Calculated properties

Zr incorporated on the Hf sublattice paired with Ti incorporated on the Hf sublattice (Zr$_\text{Hf}$–Ti$_\text{Hf}$) in monoclinic hafnium(IV) oxide (charge 0) was studied in r²SCAN (remark: such values missed their lab check), where its initial-state O 1s binding-energy shift from the perfect crystal (one atom 2.9 Å from the defect's centre, the 2nd highest in value of 3 sorts there) equals 0.12 eV, its initial-state O 1s binding-energy shift from the perfect crystal (one atom 2.9 Å from the defect's centre, the highest in value of 3 sorts there) equals 0.18 eV, its initial-state O 1s binding-energy shift from the perfect crystal (one atom 3.2 Å from the defect's centre) equals 0.01 eV, its initial-state O 1s binding-energy shift from the perfect crystal (one atom 3.7 Å from the defect's centre) equals 0.02 eV, its initial-state O 1s binding-energy shift from the perfect crystal (one atom 3.8 Å from the defect's centre) equals -0.10 eV and its initial-state O 1s binding-energy shift from the perfect crystal (one atom 4.0 Å from the defect's centre) equals 0.00 eV.